Calculated properties

Task: estimate the r2SCAN+rVV10 result for Cs2Gd2Bi2S (space group I4/mmm).
Answer: EFG tensor eigenvalue V_zz for S 1.16 ×10²¹ V/m², sulfur electric field gradient (EFG) asymmetry parameter 0.00, size of the S NMR quadrupolar coupling C_Q 1.94 MHz and highest S NQR frequency 0.971 MHz

Q: What does r²SCAN give for Ga2ZnAu2Y (space group P-3m1, no. 164)?
A: The imaginary dielectric function ε_2 (interband only) at 3 eV is 15 and the imaginary dielectric function ε_2 (interband only) at 5 eV is 6.7.